- gas-phase negative ion formation via e⁻ + SiFI → SiF⁻ + I: PBE0-D3(BJ)//ωB97X-D3(BJ) (remark: not checked against measurements) thermochemical threshold E_th(0 K) 2.17 eV
- ZnP₄ (P4₁2₁2): rev-vdW-DF2 (remark: not checked against measurements) formation energy from the elements (from solid Zn and black phosphorus) -0.12 eV/atom
- gas-phase dissociation SiF(OEt) → SiF + OEt: ωB97M-V//ωB97X-D3(BJ) (remark: not checked against measurements; a structure keeps a stray imaginary mode) dissociation energy at 0 K 4.97 eV
- monoclinic HfO₂, Hfᵢ center, total spin moment of 0 μB in the +2 charge state and 1 μB in the +1 charge state: HISS (remark: a lower electronic state was found; such barriers missed their lab check, and real ones can be far lower) ΔE_b for electron capture, q = +2 (classical, from potential energy curves along the configuration coordinate) 0.21 eV, Marcus-theory energy barrier to electron capture, initial charge +2 0.18 eV
- Ru(C2H5)Cp(CO)2 adsorbed on Ru(0001) precovered with 5.0 O per nm², supercell area of 1.59 nm²: optB88-vdW//rev-vdW-DF2 (remark: the same calculation in rev-vdW-DF2 missed its lab check on clean surfaces) chemisorption or physisorption energy (negative if bound) -2.10 eV, ΔΔE_ads vs. clean surface (positive = weaker binding) 0.55 eV
- Ge-I, Coᵢ center: DFT (r2SCAN) (remark: a lower state may be missing) N_unpaired (q = +1) 2, N_unpaired (q = 0) 1, on-site magnetic moment of Co in the +1 charge state, integrated over the PAW sphere 1.78 Bohr magnetons, on-site magnetic moment of Co in the 0 charge state, integrated over the PAW sphere 1.15 Bohr magnetons
- bare TiN(100), reaction Ru(dmbd)(CO)3 → Ru(CO)3* + dmbd* (Ru(dmbd)(CO)3 = tricarbonyl(2,3-dimethylbutadiene)ruthenium) at a full inhibitor layer of acetic acid (bound by AcOH → C2H3O2* + ½ H2; 5.6 per nm²), 1.78 nm² cell, gas at 10 Pa: transition-state theory on rev-vdW-DF2//r2SCAN+rVV10 (remark: not checked against measurements; from a constrained structure, not a true saddle; its electronic state is in doubt; with estimated vibrations) log10 of the surface reaction rate constant relative to the adsorbed state, k in s⁻¹, T = 250 °C -31.2
- gas-phase reaction Zr(vinyl)4 → Zr(vinyl)3 + vinyl: a collision-limit estimate on PBE0-D3(BJ) (remark: not checked against measurements) log10 of the upper limit to the high-pressure-limit rate constant (s⁻¹) at 200 °C -14.3, log10 of the upper limit to the high-pressure-limit rate constant (s⁻¹) at 300 °C -8.5, log10 of the upper limit to the high-pressure-limit rate constant (s⁻¹) at 400 °C -4.4
- reaction Ir(C2H4)2Cp(g) + 37/2 O3(g) → Ir(s) + C2H4(g) + 7 CO2(g) + 37/2 O2(g) + 9/2 H2O(g): rev-vdW-DF2 (remark: this method missed its lab check, putting depositions too far uphill) E_elec(products) − E_elec(reactants) -63.70 eV, free energy change of the reaction at 200 °C, 1 bar of each gas -71.35 eV, free energy change of the reaction at 300 °C, 1 bar of each gas -73.01 eV, free energy change of the reaction at 400 °C, 1 bar of each gas -74.63 eV
- Pca2_1 Hf₀.₅Zr₀.₅O₂ (011) slab in vacuum (8 cation layers), c as the polar axis, Hf layers alternating with Zr layers, each surface carrying 3 adsorbed NH₃ per 37 Å²: r2SCAN+rVV10 (remark: not checked against measurements; some molecules are loosely bound and turn easily; sensitive to the arrangement of H; the k-mesh can miss a band edge) ionisation energy of the positively polarised face 3.63 eV, ionization energy (IE) at the face with negative polarization charge 4.56 eV, electron affinity of the positive polar surface 0.97 eV, electron affinity E_vac − E_C on the side with negative bound polarization charge 1.90 eV, theoretical VBM–CBM gap (counting any surface states) 2.65 eV
- gaseous InO2, name: indium dioxide: ωB97X-D3(BJ) q_Hirshfeld(In) 0.78 e, minimum Hirshfeld charge on a single O atom -0.52 e, highest Hirshfeld charge on any O atom -0.26 e, Hirshfeld ρ_s(In) 0.02, minimum Hirshfeld spin population on any O atom 0.02, highest Hirshfeld-partitioned spin population at a single O center 0.96
- diamond cubic Si, Geᵢ center, N↑ − N↓ equivalent to 1 μB at q = +1 and 0 μB at q = 0, higher-lying local minimum at q = +1: HISS (remark: one charge is never the lowest (negative U); such values missed their lab check) vertical optical emission energy, conduction band to defect, charge +1 before capture 0.57 eV, vertical photoionisation energy for electron release from charge state 0 1.18 eV, classical (Franck-Condon) emission energy for radiative hole capture at charge 0 0.24 eV, vertical optical transition energy for hole ionization at q = +1 0.84 eV